Within r2SCAN on HSE06 geometries, substitutional nitrogen on the oxygen site neighboring substitutional nitrogen on the oxygen site in monoclinic zirconium dioxide (P21/c) (charge +1, spin 1/2, on the O site with 3 Zr at a mean 2.09 Å and the O site with 3 Zr at a mean 2.09 Å, about C1 symmetry, nucleus: Zr with 5 O at 2.10 to 2.19 Å and 2 N at 2.11 to 2.21 Å, 2.11 Å from the atom with the most spin) (remark: the isotropic part is numerically unsure by about 3 MHz; the isotropic part lacks core polarization; in a test radical the isotropic part was over 25% off the all-electron value) is found to have an isotropic ⁹¹Zr hyperfine coupling a of 5.60 MHz.